## clean (100) surface of TiN, reaction C4H10O3P* + H2O → BuPO3H2 + OH* at a full inhibitor layer of butylphosphonic acid (bound by BuPO3H2 → PC4H10O3* + ½ H2; 5.6 per nm²), 1.78 nm² cell
optB88-vdW//r2SCAN+rVV10 results
remark: r2SCAN+rVV10 missed its lab check on layers' densities and losses; a higher saddle may lie on the way; its electronic state is in doubt
barrier height measured from the adsorbed state: 1.77 eV

## pristine Ru(0001), reaction [C6H5FN]* + Ru(tmm)(CO)3 → [C6H5FN]Ru(tmm)(CO)2* + CO (Ru(tmm)(CO)3 = tricarbonyl(trimethylenemethane)ruthenium) at a full inhibitor layer of FC6H4NH2 (bound by FC6H4NH2 → C6H5NF* + ½ H2; 2.5 per nm²), 1.57 nm² cell
rev-vdW-DF2//r2SCAN+rVV10 results
remark: not checked against measurements; an unconfirmed saddle
E$_{TS}$ relative to the separated reactants: 1.01 eV
barrier height measured from the adsorbed state: 1.57 eV

## pristine Pt(111), reaction Ru(EtCp)(dmpd) → C14H19Ru* + H* (by C-H scission; Ru(EtCp)(dmpd) = (2,4-dimethylpentadienyl)(ethylcyclopentadienyl)ruthenium), 1.07 nm² cell
rev-vdW-DF2//r2SCAN+rVV10 results
remark: r2SCAN+rVV10 missed its lab check on barriers; a higher saddle may lie on the way; crowded by its periodic images; its electronic state is in doubt
E$_{TS}$ relative to the separated reactants: -1.68 eV

## pristine W(110), reaction Hf(NMe2)4 → C8H23HfN4* + H* (by C-H scission; Hf(NMe2)4 = tetrakis(dimethylamido)hafnium) at a full inhibitor layer of butylsilane (bound by SiH3(nBu) → SiC4H11* + ½ H2; 4.7 per nm²), 1.48 nm² cell
rev-vdW-DF2//r2SCAN+rVV10 results
remark: not checked against measurements
E$_{TS}$ relative to the separated reactants: 2.33 eV
barrier height measured from the adsorbed state: 2.87 eV
transition-state destabilization by the inhibitor (positive if raised), inhibited minus uninhibited surface at their respective best sites: 5.37 eV

## OH-terminated amorphous HfO$_{2}$ (6.7 OH nm⁻²), reaction [C6H4N3]* + Hf(NMe2)4 → NMe2* + [C6H4N3]Hf(NMe2)3* (Hf(NMe2)4 = tetrakis(dimethylamido)hafnium) at a full inhibitor layer of benzotriazole (bound by benzotriazole + OH* → C6H4N3* + H2O; 4.2 per nm²), less one molecule per cell,, 1.19 nm² cell, gas at 10 Pa
transition-state theory on optB88-vdW//r2SCAN+rVV10 results
remark: not checked against measurements; from a constrained structure, not a true saddle; one patch of a glass that a learned potential made; the top is only an upper limit; the top may be a constrained point on the way into the layer; the top of the way in, as none of the reaction's own was located; with estimated vibrations
log10(k/s⁻¹) from the adsorbed state at 250 °C: -3.1

## OH-terminated amorphous SiO$_{2}$ (4.1 OH nm⁻²), MoO2Cl2 adsorbed on a full inhibitor layer of phenol (bound by phenol + OH* → C6H5O* + H2O; 4.1 per nm²), less one molecule per cell,, 1.45 nm² cell
ωB97M-V//r2SCAN+rVV10 results
remark: not checked against measurements; one patch of a glass that a learned potential made; the slab has a lower form
molecular adsorption energy (negative if bound): -0.60 eV

## pristine Cu(111), reaction Ru(EtCp)2 → Ru(EtCp)* + EtCp* (Ru(EtCp)2 = bis(ethylcyclopentadienyl)ruthenium) at a full inhibitor layer of 1,3-diisopropylimidazol-2-ylidene (bound by IiPr → IiPr*; 1.3 per nm²), 1.48 nm² cell, gas at 10 Pa
transition-state theory on optB88-vdW//r2SCAN+rVV10 results
remark: not checked against measurements; the product can fall back, so it assumes a further step that takes 1 s; with estimated vibrations
log10 of net reaction events per site per second at 150 °C, disregarding competing reactions: -33.0
log10 of net reaction events per site per second at 250 °C, disregarding competing reactions: -29.1
log10 of net reaction events per site per second at 350 °C, disregarding competing reactions: -26.5

## pristine Mo(110), reaction Mo(cht)(CO)3 → Mo(cht)(CO)2* + CO* (Mo(cht)(CO)3 = tricarbonyl(cycloheptatriene)molybdenum) at a full inhibitor layer of acetic acid (bound by AcOH → C2H3O* + O* + ½ H2; 3.9 per nm²), less one molecule per cell,, 1.54 nm² cell
r2SCAN+rVV10 results
TS Mo···C distance, shorter reacting contact: 2.12 Å
TS Mo···C distance, longer reacting contact: 2.70 Å
reacting Mo–Mo distance in the transition state: 2.79 Å